Simulation summary

formula  system  functional  remark  net atomic charge from Bader analysis of the Si atom about to be kicked [e]  pre-recoil average Bader net charge of the silicon atoms bonded to it [e]
Si(110), with one H on each top Si atom, then modified (added HCl: 4.8 per nm²)  recoil ejection of SiHCl2 from the surface, kick along the outward normal to the group SiHCl2 as a whole, which has 1 Si-Si bond to the surface and whose Si lies 1.91 Å below the highest atom, 1.25 nm² cell at 0 K  r²SCAN  Bader's method divides the host's own bonds unreliably  1.90  0.81